crystal  system  method  remark  result
indium gallium oxide (amorphous, 1 In per 1 Ga)  O atom (bonded to 1 In and 3 Ga; to 1 In and 2 Ga without the defect; 2.91 Å from the defect) at interstitial H (charge -1; as a hydroxyl; nearest metals Ga at 2.5 Å, Ga at 2.5 Å, Ga at 2.5 Å, In at 2.5 Å and Ga at 3.1 Å)  LAK on r²SCAN geometries  such values missed their lab check; a learned potential made the glass; metals trap two of the electrons, and in HSE06 such forms are almost never as stable as charge +1; includes a lasting rearrangement of the glass  ¹⁷O NMR quadrupolar coupling parameter C_Q -1.90 MHz
perovskite SrTiO3 with 1 Ti replaced by Hf in a supercell of 4 formula units  (001) film clamped to the lattice of SrRuO3, space group P1  DFT (LDA)  not checked against measurements; functionals give different space groups; for one orientation of the dopants  strain energy relative to the unstrained cell 1.4 meV per formula unit; mean biaxial stress (negative if compressive) -1.1 GPa; applied in-plane strain ε∥ (biaxial, tensile > 0) -0.99 %
the transition state of the gas-phase protolysis Rh(CH2CHCH2)3 + CH3CH(CH3)OH → Rh(CH3CH(CH3)O)(CH2CHCH2)2 + CH3CHCH2  singlet path  ωB97X-D3(BJ)  -  d(H–C) of the forming bond 1.35 angstrom; MBO of the forming H–C bond 0.58
alpha-quartz SiO2  Al-on-Si substitution next to a missing O atom, in its lowest form at each charge  DD-r²SCAN  not checked against measurements  ΔV_rel (q = -1, EF = EV) 4.5 Å³; ΔV_rel (q = -1, EF = EC) -16.1 Å³; strain derivative of the defect formation energy, dE_f/dε, for biaxial tension in the (001) plane, q = -1, EF at the VBM -29 meV/%; strain derivative of the defect formation energy for uniaxial stress along [100] (tensile strain positive), charge state -1, EF at the VBM, minimum over defect orientations -26 meV/%; upper limit over orientations of the formation energy vs. tensile strain slope, uniaxial stress along [100], charge -1, Fermi energy at the valence band edge -3 meV/%
pristine Ir(111)  surface Ir atom (bonded to H and 9 Ir; 0.1 Å above the adsorbate-free surface's top heavy atom) beside reacted HI (split into I (on Ir) and H (on Ir)), coverage 0.98 per nm²  PBEsol ΔSCF on r²SCAN+rVV10 geometries  its lab check passed, but had no case like this; other products may be lower  Ir 4f7/2 XPS peak position on a Fermi-referenced binding-energy scale calibrated with one measured line 60.51 eV; EB(Ir 4f7/2) − EB(substrate Ir 4f7/2) -0.29 eV
the reaction Si2Cl6* → 2 SiCl3* on Ni/Si-terminated NiSi(111) precovered with 2.6 Si per nm²  1.16 nm² cell  r²SCAN+rVV10//rev-vdW-DF2  the same calculation in rev-vdW-DF2 missed its lab check on clean surfaces' barriers; only an estimate, as no saddle converged; the clean surface's value is doubtful; it binds differently on the clean surface  transition-state energy relative to that on the clean surface, both referenced to the gas phase 0.65 eV
non-crystalline In–Ga–Zn oxide with [In]:[Ga]:[Zn] = 2:1:3  Zn atom (bonded to 4 O at 1.94 to 2.02 Å), defect-free, quenched sample 1  HSE06 on r²SCAN geometries  such values missed their lab check; a learned potential made the glass; the sign means little, as η is near 1  ⁶⁷Zn NMR quadrupolar coupling parameter C_Q -13.8 MHz
a free-standing (110) film of 8 cation layers cut from polar orthorhombic (Pca21) HfO2  polar axis c, with 4 H2O taken up on each face per 36 Å² cell  r²SCAN+rVV10  not checked against measurements; some molecules are loosely bound and turn easily; sensitive to the arrangement of H  magnitude of the vacuum potential step across the slab 0.00 eV; ionisation energy minus that of the adsorbate-free film (taken from the bulk valence band edge, mean of both sides) 0.52 eV
wet-etch step in which aqueous OH⁻ cleaves the Ge-H bond of the Ge cluster model GeH(GeH3)(OH)-H  3 further explicit waters, etchant at 1 mol/L, associative path  LC-ωPBE-D3(BJ)/SMD//B3LYP-D4  this method missed its lab check  ΔG(separated reactants → reactant complex) at 25 °C 18.5 kJ mol⁻¹; Gibbs energy of activation for TS1 measured from the separated reactants (Ge-O formation and H transfer, 25 °C) 43.6 kJ mol⁻¹; G(first intermediate, adduct) − G(separated reactants) at 25 °C 38.3 kJ mol⁻¹; G_rel(TS2) at 25 °C (Ge–H bond rupture, isolated reactants = 0) 115.9 kJ mol⁻¹; relative Gibbs energy ΔG of INT2 (bond cleaved, incoming group bound to the central atom, 25 °C, separated reactants as zero) 96.2 kJ mol⁻¹; Gibbs free energy of TS3 (H transfer) relative to the separated reactants at 25 °C 101.0 kJ mol⁻¹
gas-phase reaction AlMe2(NiPr2) → AlHMe2 + iPrN=CMe2  -  ωB97M-V//PBE0-D3(BJ)  not checked against measurements  molar enthalpy of reaction, Δ_rH_m, at 298 K 157.3 kJ mol⁻¹; reaction free energy at 298 K and 1 bar 99 kJ mol⁻¹; reaction free energy at 500 K and 1 bar 59 kJ mol⁻¹; reaction free energy at 700 K and 1 bar 20 kJ mol⁻¹
non-crystalline In–Ga–Zn oxide with [In]:[Ga]:[Zn] = 2:1:1  In atom (bonded to 5 O; 2.75 Å from the defect) at interstitial H (charge +1; as a hydroxyl; nearest metals Zn at 2.4 Å, Ga at 2.5 Å, In at 2.6 Å, In at 2.7 Å and In at 2.7 Å)  DFT (r2SCAN)  such values missed their lab check, which had only other elements; a learned potential made the glass  ¹¹⁵In quadrupolar coupling constant C_Q -230 MHz; EFG asymmetry parameter η 0.37
B4 ZnO  C-on-O substitution, charge 0, spin 1, about C1 symmetry, nucleus: O with 4 Zn at 1.97 to 1.98 Å, 3.19 Å from the atom with the most spin  hybrid DFT (HSE06)  -  isotropic part of the ¹⁷O hyperfine tensor -9.12 MHz; ¹⁷O anisotropic hfi parameter (A∥ − a)/2 -3.70 MHz; ¹⁷O quadrupolar coupling constant CQ -0.45 MHz; EFG asymmetry parameter η 0.68; spin-up minus spin-down electron count in the atom's Voronoi cell 0.042 electrons; atomic s spin population ρs (PAW sphere) 0.002 electrons
reaction of HF with WO2(OH)–OWO2OH (model compound for WO3) that cleaves the W–O linkage in aqueous solution  3 further explicit waters, etchant at 1 mol/L, a path on which the metal first binds the new group  DLPNO-CCSD(T)/CBS//B3LYP-D4 plus ωB97M-V/SMD solvation  this method missed its lab check; the change with temperature is unreliable; the metal has fewer neighbors than in many solids, so may react far more easily than its film; the metal may hold too few waters; ωB97M-V's barriers on metals are below measured ones; forms with a further bridge, which can be much lower, were left out  log10 of the Eyring rate constant per bond (s⁻¹) at 80 °C and 1 M etchant 4.0
gaseous Ru(N2)⁻  doublet, anion of: (dinitrogen)ruthenium  ωB97X-D3(BJ)  -  zero-point vibrational energy 0.208 eV
wurtzite Zn0.67Mg0.33O with La on 8.33% of the cation sites and compensating vacancies on 4.17% of the cation sites  stress-free, one quasi-random Zn26Mg16La4O48 cell  DFT (PBEsol)  not checked against measurements  static dielectric constant in the c-plane, strain-clamped 11.40; static dielectric constant parallel to c at constant strain, ε∥^S 12.70
amorphous form of InGaZnO4  Zn atom (neighbours O at 1.84, 1.87 and 1.96 Å; nearest metal Ga at 3.05 Å; 2.42 Å from the defect) at an O vacancy (charge +2; the missing O was bonded to 2 In and 1 Zn; nearest metals In at 1.9 Å, In at 2.3 Å, Zn at 2.4 Å, Ga at 3.4 Å and Ga at 3.5 Å)  DFT (r2SCAN)  such values missed their lab check; a learned potential made the glass; includes a lasting rearrangement of the glass  ⁶⁷Zn NMR quadrupolar coupling parameter C_Q 52.0 MHz; EFG asymmetry parameter η 0.39
Hf0.5Zr0.5O2:Sr (Pca2₁, 6.25% cation-site substitution, 3.12% of O sites vacant for charge balance)  (111) film at 0% biaxial strain, one quasi-random Hf15Zr15Sr2O62 cell  DFT (PBEsol)  not checked against measurements  a-axis length 5.262 angstrom; b lattice parameter 5.042 angstrom; lattice parameter c 5.108 angstrom
reaction Al(CH3)2ClF* + RhF5* → Rh(CH3)F5* + Al(CH3)ClF* on the Al/Rh-terminated RhAl(110) surface  -  harmonic transition-state theory on optB88-vdW//rev-vdW-DF2  the same calculation in rev-vdW-DF2 missed its lab check on barriers; only an estimate, as no saddle converged; further bonds break past the saddle  log10 of the site-normalized forward rate constant in s⁻¹ at unit coverages, 200 °C 1.1; log10 of the site-normalized forward rate constant in s⁻¹ at unit coverages, 300 °C 3.1; log10 of the site-normalized forward rate constant in s⁻¹ at unit coverages, 400 °C 4.5; log10 kb (s⁻¹ per site, unit coverages) at 300 °C 13.1
Si4O5N2 on Si(001)  N atom (bonded to 2 Si at 1.63 Å with an angle of 116°; 0.0 Å from the defect's centre; 3.8 Å into the amorphous Si4O5N2 from the interface) at an N dangling bond (backed by two Si) (charge -1; 3.8 Å into the amorphous Si4O5N2 from the interface) in a stack  r²SCAN ΔSCF on HSE06 geometries  atoms' shifts narrowly missed their lab check; one small model of the interface  nitrogen 1s binding energy minus its average over the interior of the amorphous Si4O5N2 lacking the defect -3.38 eV
reaction Mo(C2H5)Cp2Cl* → MoCp2Cl* + C2H5* on Mo(110)  -  optB88-vdW//rev-vdW-DF2  the same calculation in rev-vdW-DF2 missed its lab check; a lower path, on which other bonds change too, may exist  forward barrier Ea,fwd, referenced to the adsorbed reactant 0.82 eV
dissociation of adsorbed CH3CH(CH3)CH2C(CH3)CH3 into adsorbed CH3CH(CH3)CHC(CH3)CH3 and H on Ru(0001)  -  harmonic transition-state theory on RPBE//rev-vdW-DF2  -  lg(k_fwd/s⁻¹) at 200 °C 11.0; lg(k_fwd/s⁻¹) at 300 °C 11.4; lg(k_fwd/s⁻¹) at 400 °C 11.6; log10 kb (s⁻¹ per site, unit coverages) at 300 °C 7.4
pristine Rh(111)  C atom (bonded to 3 H and C) of intact adsorbed EtOH, coverage 1.01 per nm²  r²SCAN ΔSCF on r²SCAN+rVV10 geometries  not checked against measurements  core-level C 1s binding-energy shift (relative to C bonded to 3 H and C in gaseous EtOH, after adding the adsorbate-free surface's work function) -1.02 eV; initial-state part of the C 1s shift (relative to C bonded to 3 H and C in gaseous EtOH, after adding the adsorbate-free surface's work function) 1.27 eV; final-state (screening) part of the C 1s shift (relative to C bonded to 3 H and C in gaseous EtOH, after adding the adsorbate-free surface's work function) -2.29 eV
gas-phase reaction Al(C2H5)Br2 → Al(CH2)Br2 + CH3  -  PBE0-D3(BJ)  not checked against measurements  298 K enthalpy of reaction 344.9 kJ mol⁻¹; entropy change of the reaction at 298 K and 1 bar 161 J/(mol K)
gaseous SiHFBrI  name: bromofluoroiodosilane  CCSD(T)//ωB97X-D3(BJ)  -  vertical IE 10.18 eV; IP_ad 9.94 eV